{"compound": "orthorhombic N₃Ti₄", "space_group": "Cmmm, No. 65", "system": "Sn atom occupying a Ti lattice site (SnTi) (5-fold site), sublattice concentration 1/16", "method": "DFT (PBEsol)", "density of states N(E) averaged over approximately EF ± 0.4 eV [states/eV per atom]": 0.501}
{"compound": "tetragonal GeHf₂", "space_group": "I4/mcm, No. 140", "system": "Mg atom occupying a Hf lattice site (MgHf), sublattice concentration 1/16", "method": "optB88-vdW", "density of states N(E) averaged over approximately EF ± 0.4 eV [states/eV per atom]": 0.524}
{"compound": "Ge2Si3C2", "space_group": "Cm", "method": "GFN1-xTB (tight binding)", "density of states N(E) averaged over approximately EF ± 0.4 eV [states/eV per atom]": 0.151}
{"compound": "monoclinic Pd₃Si₄", "space_group": "C2/m, No. 12", "method": "r2SCAN-L", "density of states N(E) averaged over approximately EF ± 0.4 eV [states/eV per atom]": 0.335}
{"compound": "tetragonal CuPd₂Sn", "space_group": "P4/mmm, No. 123", "system": "Pb atom occupying a Sn lattice site (PbSn), 12.5% Pb-doped", "method": "DFT (r2SCAN)", "density of states N(E) averaged over approximately EF ± 0.4 eV [states/eV per atom]": 0.402}
{"compound": "hexagonal Nb₂S₈TaW", "space_group": "P-6m2, No. 187", "method": "HSE06+D3(BJ)", "density of states N(E) averaged over approximately EF ± 0.4 eV [states/eV per atom]": 0.443}
{"compound": "monoclinic AuBr₅La₄", "space_group": "C2/m, No. 12", "system": "I atom occupying a Br lattice site (IBr) (site 2 of 3), sublattice concentration 1/15", "method": "hybrid DFT (HSE06)", "density of states N(E) averaged over approximately EF ± 0.4 eV [states/eV per atom]": 0.398}
{"compound": "Hf3NbV8", "space_group": "Cm", "method": "hybrid DFT (HSE06)", "density of states N(E) averaged over approximately EF ± 0.4 eV [states/eV per atom]": 1.401}